NiAs-type IrSb by PBEsol → rigidity modulus 63 GPa, Young's modulus E 170 GPa
LaY2Mg2 (Cmcm, orthorhombic) by r2SCAN (remark: the magnetic order is undecided) → largest local moment 0.11 μ_B, magnetization 0.05 T, unsigned degree of spin polarisation at E_F 2 %, energy gain of the FM state over the most stable alternative spin configuration 2 meV per magnetic atom
BaB6 (barium boride) (Pm-3m, cubic) by r2SCAN → light transmittance τ_v of a layer of thickness 10 nm under daylight illumination 55 %, −ε_1/ε_2 at 800 nm 0.00, 800 nm reflectivity 29 %, reflectance difference between polarizations at 800 nm 0 points
VFeCo4Ga2 (I41/amd, tetragonal) by r2SCAN → average Co 2p3/2 screening shift -0.14 eV